Compound  Space group  Method  Formation energy [eV per atom]
SrCa2MoN4  Pmn21  DFT (PBEsol)  -1.05